Simulation summary

| formula | case | theory | atoms-in-molecules (AIM) charge on Hf in the ground state [e] | atoms-in-molecules (AIM) charge on Hf with the core vacancy present and its charge counted [e] | number of electrons gained by the adsorbate on core-hole formation from Bader analysis, which overestimates the charge transfer |
|---|---|---|---|---|---|
| Si-terminated bare CoSi₂(111) surface (outermost trilayer Si-Co-Si) | Hf atom (bonded to 4 N, and to 3 Co of the surface) of intact adsorbed Hf(NMe2)4, coverage 0.91 per nm² | r2SCAN on r2SCAN+rVV10 geometries | 2.16 | 1.86 | 1.09 |